When Cu₂TaTi (P-6m2) is calculated with r2SCAN, the basal-plane ρλ is 9.605 10⁻¹⁶ Ω m² and the ρ × λ parallel to the c axis is 8.634 10⁻¹⁶ Ω m².
We ran PBEsol+D3(BJ) on AlBAs₂ (R3m) (+0.8% biaxial strain in the (0001) plane) and found that its V/N is 17.9 Å³/atom.